Formula	System	Functional	Calculated smallest direct gap [eV]
post-perovskite calcium metastannate	(110) surface plane, 9.0 Å film	HSE06	3.218